Computed values

r2SCAN run on SnAgPd2 (space group Fm-3m, #225) finished: absorption of a small sphere in water (400 to 700 nm) = 35 μm²/μm³, absorption of a small sphere in water (700 to 1350 nm) = 2.4 μm²/μm³